DFT results

DFT-PBE predicts that NiAs2 (space group C2/c) (+1% uniaxial strain along [001]) (remark: without LO-TO splitting) has a top optical phonon of 306 cm-1.

PET-OMat-S (machine-learned potential) gives NbCu (space group P6<sub>3</sub>/mmc) (remark: without LO-TO splitting) a top optical phonon of 333 cm-1.